phonons alone in r2SCAN, at 300 K gives VHoB4 (Cmmm) an electronic mean free path ℓ at T = 300 K calculated with r²SCAN of 15.5 nm.
HSE06 gives BeZnS2 (I-42d) (temperature: 300) a lattice thermal conductivity along the c axis at 300 K (BTE, HSE06) of 20.92 W/mK.
r2SCAN+rVV10 predicts that ordered HgTe0.25Se0.25S0.5 (I-42m) has a D_calc of 7.79 g/cc, an E_compound − E_competing phases of 45 meV/atom, a cohesive energy Ec of 1.97 eV atom⁻¹ and a density of states at the Fermi energy of 0.01 per eV per atom.
HSE06 gives VNbO4 (I41md) a theoretical bandgap of 2.33 eV.
perturbation theory (r2SCAN) predicts that WK3N3 (Cmcm) (temperature: 600, bands: hse06, carriers: holes, doping: 19) has an AMSET input high-frequency relative permittivity of 4.2.
r²SCAN gives pyrite-type IrO2(1 0 0) surface a workfunction of 5.51 eV.
r2SCAN+rVV10, for one domain at 0 K gives MgCs2Te2 (Cmc21) a magnitude of the longitudinal piezoelectric coefficient d33 along c of 12.6 pC/N.
HSE06 predicts that Re2BaO8 (I-4) has a theoretical bandgap of 5.54 eV.